crystal & system & theory & remark & length of the N atom's shortest bond, to Ti [Å] & Bader charge of the N atom [e] \\
\hline
N interstitial in a stack of amorphous HfO$_2$ between two Ti$_3$AlC(001) electrodes & electrode outer plane, interface 1, 7.2×10¹³/cm² & r2SCAN & one site in one model & 2.01 & -2.14 \\